| crystal | system | method | remark | m_Hirshfeld(Ga) [μB] | total magnetisation [μB] |
|---|---|---|---|---|---|
| one Ga atom on suspended single-layer 1T-HfS2 with a closest-spaced pair of V_S, one per face | at the top of the penetration barrier | r2SCAN+rVV10 | the spin state depends on the k-mesh | 0.01 | 1 |